compound  symmetry  system  method  remark  result
gas-phase dissociative ionization e⁻ + NbF<sub>5</sub>(py) → NbF<sub>4</sub>(py)⁺ + F + 2 e⁻  -  py: pyridine  PBE0-D3(BJ)//ωB97X-D3(BJ)  not checked against measurements  thermochemical onset at 0 K 11.98 eV
OH-terminated α-cristobalite SiO<sub>2</sub>(101) with 4.9 OH nm⁻² as single silanols  -  reaction O-Al(OMe)2* + H2O → O-Al(OH)(OMe)* + MeOH (co-reactant's ligand exchange; following O-H* + Al(OMe)3 → O-Al(OMe)2* + MeOH; the grafted Al is bonded to one O and one OH of the surface), lateral cell size 1.63 nm²  HSE06-D3(BJ)//r²SCAN+rVV10  not checked against measurements  ΔE<sub>ads</sub> of the pre-reaction complex (negative when bound) -0.98 eV; final-state energy with the by-product desorbed, referenced to the isolated reactants 1.05 eV; reaction energy from separated reactants to separated products at the most favorable site found 0.00 eV; reaction energy ΔE from non-interacting reactants to adsorbed products, desorption not included -0.75 eV; gaseous product desorption energy 1.80 eV
gas-phase reaction Al(CH3CH(CH3)O)(CH3)2 + Si(NH2)(OSiH3)3 → Al(NHSi(OSiH3)3)(CH3)2 + CH3CH(CH3)OH  -  second reactant: a molecular model of an amino group on oxide; surface modeled: silicon oxynitride  collision-limit rate theory on ωB97M-V//ωB97X-D3(BJ)  not checked against measurements; no saddle was found, and the real rate may be far lower; the pair has a much lower bound form, so the molecule may stay on the site instead; the new group bends back onto the metal, which a surface may not allow; the path was sought to a higher form of the product, so it may be slower  upper bound on log10(reaction probability per collision) at 100 °C (high-pressure limit) -4.1; upper bound on log10(reaction probability per collision) at 200 °C (high-pressure limit) -3.6; upper bound on log10(reaction probability per collision) at 300 °C (high-pressure limit) -3.2; upper bound on log10(reaction probability per collision) at 400 °C (high-pressure limit) -2.9
gaseous Co(CO)2(NO)(py)  -  name: dicarbonyl(nitrosyl)(pyridine)cobalt  PBE0-D3(BJ)//ωB97X-D3(BJ)  not checked against measurements  ionization energy without geometry relaxation 7.06 eV; adiabatic ionization potential 6.60 eV; electron affinity (vertical) 0.25 eV; adiabatic electron affinity EA_ad (anion fragments into a weakly bound complex) 1.01 eV; E(neutral) − E(anion) at the optimised anion geometry (weakly bound fragments) 2.41 eV
MgAl2O4 spinel  Fd-3m  Sb on Al's site  HSE  -  closest antimony–oxygen distance, charge state -4 2.27 angstrom; Sb off-site displacement, q = -4 0.06 angstrom
gaseous Zn(OiPr)2  -  name: diisopropoxozinc  binary-encounter-Bethe (BEB) theory on G0W0 levels//ωB97X-D3(BJ)  not checked against measurements  electron impact energy at maximum σ<sub>ion</sub> 83 eV
initially bare rutile SnO2(110), after adsorbing 3.1 H per nm²  -  1.29 nm² cell  r²SCAN+rVV10  a rebuilt layer, which a real surface needn't reach; electrons probably enter the slab's conduction band, so it's sensitive to the cell and method; sensitive to the slab's thickness  number of severed backbonds in the slab cell 3
zinc-blende GaAs  F-43m  B on Ga's site next to Sn on Ga's site, charge +1, Cs symmetry, local vibrational mode: the 3rd highest of 3  HSE06 at r²SCAN's lattice  -  harmonic vibrational frequency (64-site supercell, single k-point) 499 cm⁻¹
the gas-phase dissociative electron attachment e⁻ + Se(OH)(OtBu) → Se(OtBu) + OH⁻  -  -  r²SCAN-D4//ωB97X-D3(BJ)  not checked against measurements  thermochemical onset at 0 K 1.15 eV
bare, unpassivated (-111) surface of the monoclinic polymorph of HfO<sub>2</sub>  -  C atom (bonded to O and Co, and to O of the surface) of intact adsorbed dicobalt hexacarbonyl tert-butylacetylene, adsorbed at an areal density of 0.76/nm²  PBEsol ΔSCF on r²SCAN+rVV10 geometries  not checked against measurements; at best metastable, as a reacted form is lower; less sure, as electrons probably drifted into a level that the hole pulls down  core-level C 1s binding-energy shift (relative to C bonded to O and Co in gaseous CCTBA, a mean over 6 such atoms) -0.98 eV
Y-doped tetragonal (P42/nmc) HfO<sub>2</sub> with Y on 12.5% of cation sites and compensating vacancies on 3.12% of O sites  -  lattice-matched to the polar phase's (001) plane under +2% biaxial strain, own minimum-energy orientation, cation disorder from a single Hf<sub>28</sub>Y<sub>4</sub>O<sub>62</sub> SQS  r²SCAN+rVV10  the tetragonal cell is distorted, and is tetragonal only on average  effective coordination number of Y 6.7; average bond length l<sub>av</sub> of Y 2.307 angstrom; effective coordination number of Hf 6.4; average bond length l<sub>av</sub> of Hf 2.131 angstrom; effective coordination number of O 3.3; average bond length l<sub>av</sub> of O 2.148 angstrom
O vacancy near the SiO<sub>2</sub>/strained-Si<sub>0.5</sub>Ge<sub>0.5</sub>(001) interface, strain set by Si  -  0.9 Å into the Si0.5Ge0.5 from interface 1, total charge 0, reaction: among the atoms of Si-Si + NH3, a step that breaks N-H and forms Si-H  r²SCAN + harmonic transition-state theory  one path at one site in one model; a more direct path may be much lower; only H's modes are counted; no tunnelling; not checked against measurements  factor by which the forward reaction is faster with hydrogen than with deuterium at 125 °C 5.3; factor by which the forward reaction is faster with hydrogen than with deuterium at 400 °C 2.8; hydrogen-to-deuterium isotope effect on the backward reaction rate at 125 °C 2.0; hydrogen-to-deuterium isotope effect on the backward reaction rate at 400 °C 1.7
interstitially incorporated La in amorphous W<sub>2</sub>C  -  relaxed from the largest voids, site-averaged  RPBE on r²SCAN geometries  not checked against measurements; a learned potential made the glass  E<sub>sol</sub> vs. bulk La 2.37 eV
O-deficient orthorhombic Pca2_1 HfO<sub>2</sub> with uncompensated vacancies on 3.12% of the O sites  -  clamping: polar-phase (111) plane at +2% biaxial strain, orientation: lowest in energy for this phase, cell: Hf<sub>32</sub>O<sub>62</sub>  HSE06 on r²SCAN+rVV10 geometries  not checked against measurements  HOMO offset relative to the polar Pca2_1 film, with levels aligned at the anions 0.01 eV; anion-aligned conduction band edge, with the polar Pca21 film's conduction band edge as zero 0.00 eV
interstitially incorporated Ni in amorphous SrTiO<sub>3</sub>  -  in charge state 0, mean value across supercells  PBEsol on r²SCAN geometries  not checked against measurements; a learned potential made the glass  ΔE‡ for 10 Å migration from the lowest-energy site 1.70 eV
an extra Ca atom in hydrogenated amorphous silicon, with 10% H  -  charge 0, mean over cells' lowest sites  PBEsol on r²SCAN geometries  not checked against measurements; a learned potential made the glass; the glass settled further in some cells  E<sub>sol</sub> vs. bulk Ca -1.65 eV; dissolution energy with respect to a free Ca atom -3.76 eV
reaction MoHCp2* → MoCp2* + H* on Si-terminated Mo5Si3(110)  -  -  rev-vdW-DF2  this method missed its lab check  intrinsic activation energy of the surface step, from the adsorbed reactant 0.60 eV
InAl3As4  P-43m  W on In's site, an ordered alloy  HSE  spin-orbit coupling matters here, and is left out; less sure for a partly filled d or f shell  (0/+1) level relative to the valence band maximum 1.25 eV; donor ionization energy (0/+1) 0.91 eV; acceptor ionization energy (-1/0) 1.74 eV; (-1/0) level's depth below the conduction band minimum 0.42 eV
Si0.5Ge0.5(100), with OH on each dimer's Si and H on its Ge, on alternate sides of the row  -  In atom (in C2H6In; bonded to 2 C, and to O of the surface) of the adsorbed product of the step O-H* + InMe3 → O-InMe2* + CH4, coverage 0.82 per nm²  HSE06 ΔSCF on r²SCAN+rVV10 geometries  not checked against measurements; one random arrangement of the alloy; the product may have lower forms  XPS chemical shift of In 3d5/2 referenced to In bound to 3 C in gaseous In(CH3)3 -0.91 eV
near-interfacial O_i defect in an a-Al<sub>2</sub>O<sub>3</sub>/a-SiO<sub>2</sub> stack  -  d = 0.1 Å into a-SiO<sub>2</sub> (interface 2), coordination 1 Al + 1 O for charge +1 and 3 Al for charge -2, Fermi level at the a-Al<sub>2</sub>O<sub>3</sub> valence-band maximum, μ from O<sub>2</sub> molecules  HSE  one site in one model; not converged with the cell's size; not checked against measurements  defect formation energy E<sub>f</sub> for q = +1 -0.65 eV
In-Ga-Zn oxide (amorphous, 5:1:6 metal atomic ratio)  -  H atom (neighbours In at 1.78 Å (which has 4 O); nearest O at 2.45 and 2.47 Å) at an O vacancy with one H 2.7 Å away (charge 0; as H on metal; the missing O was bonded to 2 In and 2 Zn; the metals nearest to the vacant site are In at 2.0 Å, Zn at 2.0 Å, In at 2.2 Å, Zn at 2.7 Å and Ga at 3.6 Å)  r²SCAN  not checked against measurements; a learned potential made the glass; this form is never the stable one in HSE06  Fermi contact term of the ¹H hyperfine interaction 69.9 MHz; ¹H A-tensor principal value (smallest by absolute value) 68.7 MHz; principal value of A(¹H) with the second-largest magnitude 69.0 MHz; ¹H HFCC (largest-magnitude principal component) 71.9 MHz
amorphous gallium zinc oxide with an atomic Ga:Zn ratio of 1:2  -  O atom (neighbours Ga at 1.83 Å (which has 5 O), Zn at 1.88 Å (4 O), Zn at 1.94 Å (4 O)), melt-quench model no. 6, without defects, 1 eV smearing, energy calibration from the experimental ZnO peak position  r²SCAN with half a core hole  not checked against measurements; a learned potential made the glass  O K-edge absorption intensity at the top of peak 1 of 3 (as a cross section) 0.82 Mb; oxygen K-edge photoabsorption cross section at peak 2 of 3 1.04 Mb; σ<sub>peak</sub> (O K-edge XAS, peak 3 of 3) 0.54 Mb
bare rutile GeO2(110)  -  ordered monolayer of the amine C12H27N (R-NH2 → RNH2*, R = dodecyl), 2.8 molecules per nm², 1 per cell  BEEF-vdW on rev-vdW-DF2 geometries  not checked against measurements; sensitive to the slab's thickness  reaction energy per molecule relative to the uncoated surface and gas-phase molecules (negative = favorable) -2.11 eV
wurtzite AlN  P63mc  Ge on Al's site next to S on N's site, charge +1, spin 1/2, about Cs symmetry  HSE  this charge is never the stable one  total spin population on the Al atoms 0.17 electrons; total spin population on the Ge atoms 0.34 electrons; total spin population on the N atoms 0.49 electrons; total spin population on the S atoms 0.00 electrons
a single V adatom on monolayer WSe2  -  -  transition-state theory on rev-vdW-DF2 with r²SCAN+rVV10's prefactor  the same calculation in r2SCAN+rVV10 missed its lab check on barriers  site-to-site jump frequency per path along the easiest direction at 25 °C 2500 s⁻¹; site-to-site jump frequency per path along the easiest direction at 100 °C 210000 s⁻¹; site-to-site jump frequency per path along the easiest direction at 250 °C 3.3e+07 s⁻¹; site-to-site jump frequency per path along the easiest direction at 400 °C 5.5e+08 s⁻¹
amorphous InGaZnO<sub>4</sub> with a surface OH density of 6.9 nm⁻²  -  band of the antisymmetric Si-C stretch of CH3 bonded to Si (mixed with the rock of CH3 bonded to Si; skeletal bend at Si bonded to two C, N and O; one mode per cell) at the reacting site before the step O-H* + O-SiMe2(NMe2)* → (O)2SiMe2* + HNMe2 (earlier: SiMe2(NMe2)2 binds at O-H and loses NMe2 as HNMe2), A<sub>cell</sub> = 1.2 nm²  rev-vdW-DF2  such values missed their lab check in r2SCAN+rVV10; one small patch, and a learned potential made the glass  harmonic frequency 780 cm⁻¹
surface reaction HCOOH_ads → CHOH_ads + O_ads on Ru(0001) with 5.9 × 10¹⁴ cm⁻² of preadsorbed CH<sub>3</sub>  -  lateral cell area: 1.02 nm²  harmonic transition-state theory on optB88-vdW//rev-vdW-DF2  the same calculation in rev-vdW-DF2 missed its lab check on clean surfaces' barriers; any barrier to entering the layer is left out  common logarithm of the reaction probability per surface collision from the gas phase at 300 °C, layer blocking not included -5.6
hexagonal La<sub>2</sub>O<sub>3</sub>  P-3m1  tin substitutional on lanthanum, charge -2, spin 1/2, about C1 symmetry, nucleus: O with 1 Sn at 2.31 Å and 3 La at 2.31 to 2.45 Å, 2.31 Å from the atom with the most spin, mean of 2 alike  HSE  this charge is never the stable one  N<sub>p</sub>↑ − N<sub>p</sub>↓ in the atom's PAW sphere 0.045 electrons
an extra Ge atom in amorphous SiOCN with 11% H  -  charge 0, mean over cells  r²SCAN+rVV10 on r²SCAN geometries  not checked against measurements; the glass is a bond-switching model; a lower path may be missing  ΔE‡ for 10 Å migration from the lowest-energy site 2.71 eV
amorphous indium zinc oxide with an atomic In:Zn ratio of 2:1  -  O atom (bonded to 4 In at 2.14 to 2.22 Å), defect-free, melt-quenched sample 8  r²SCAN with semicore states  such values missed their lab check; a learned potential made the glass  ¹⁷O quadrupole coupling constant (C_Q) 2.01 MHz
layered hexagonal AlN co-doped with 16.7 cat% Zn and 16.7 cat% Hf, held flat  -  epitaxially strained to the (0001) plane of the wurtzite phase at -2% biaxial strain, single Al<sub>32</sub>Zn<sub>8</sub>Hf<sub>8</sub>N<sub>48</sub> SQS  r²SCAN+rVV10  not checked against measurements  lattice parameter a 3.149 angstrom; unit-cell dimension along the c axis 4.769 angstrom
the reaction CuCl* + Al* → AlCl* + Cu* on Al/Cu-terminated θ-CuAl2(101)  -  -  rev-vdW-DF2  this method puts whole depositions too far uphill  energy of reaction with all species adsorbed separately -0.14 eV